Computed values

- Ge6SnSe8, neutral Se vacancy (next to 2 Ge and 1 Sn) in a sheet, 30-atom cell, from the pure elements: HSE06 (remark: doubtful: it includes the strain energy of another functional's geometry) defect formation energy 1.29 eV
- La2Pd2Cu (Immm, No. 71), neutral Cu vacancy (VCu), 40-site supercell, all Δμ = 0 relative to the elemental phases: PBEsol defect formation energy 1.03 eV